Calculated properties

## InP (P4/nmm, No. 129)
HISS results
remark: doubtful
density of states within about 0.2 eV of the Fermi energy: 0.244 states/eV per atom
average Fermi velocity: 3.589 10⁵ m/s

## LaCu$_2$Ga$_3$ (P6/mmm, No. 191)
AM05 results
density of states within about 0.2 eV of the Fermi energy: 0.293 states/eV per atom
G$_H$: 55.79 GPa
aggregate Young's modulus Y (VRH): 142.2 GPa
single-crystal elastic constant C11: 156.2 GPa
single-crystal elastic constant C12: 74.64 GPa
single-crystal elastic constant C13: 71.68 GPa

## InLiSn (F-43m, No. 216)
OFR2 results
density of states within about 0.2 eV of the Fermi energy: 0.430 states/eV per atom
average Fermi velocity: 10.92 10⁵ m/s

## HfSnO (P3m1, No. 156)
vdW-DF3-opt2 results
density of states within about 0.2 eV of the Fermi energy: 0.290 states/eV per atom
average Fermi velocity: 7.099 10⁵ m/s

## Ta$_8$Ga (I4/mmm, No. 139)
MS0 results
density of states within about 0.2 eV of the Fermi energy: 0.943 states/eV per atom

## Sr$_2$Si$_3$Al (P-6m2, No. 187)
r2SCAN+SOC results
remark: doubtful
density of states within about 0.2 eV of the Fermi energy: 0.422 states/eV per atom

## Ba$_2$Bi$_3$ (Immm, No. 71)
DFT (PBEsol) results
density of states within about 0.2 eV of the Fermi energy: 0.450 states/eV per atom

## Zr$_2$Ru$_3$Si (R-3m, No. 166)
HSE06 hybrid DFT results
density of states within about 0.2 eV of the Fermi energy: 0.748 states/eV per atom